subsurface interstitial H under the Si-terminated IrSi(011) surface, axes b < a < c, the most weakly bound atom of an adsorbed layer of 10.2 H atoms/nm² (8 per cell), with the others left on the surface, most stable site 2.15 to 4.3 Å deep; rev-vdW-DF2 (remark: a whole plane shifted sideways, so it may depend on the slab's size); ν_min(H) (lowest of 3 modes, fixed host) 461 1/cm; H vibrational frequency (second highest of three modes, frozen lattice) 649 1/cm; highest of the three vibrational frequencies of H (host atoms fixed) 941 1/cm
amorphous SiO2 with 4.1 OH per nm², band of the antisymmetric C-H stretch of CH3 bonded to Si (4 modes per cell) at the reacting site after the step O-H* + SiMe3(NMe2) → O-SiMe2(NMe2)* + CH4, 1.5 nm² cell; rev-vdW-DF2 (remark: one small patch, and a learned potential made the glass; the product may have lower forms); mean internuclear distance r of the bonds taking part in the stretch 1.102 Å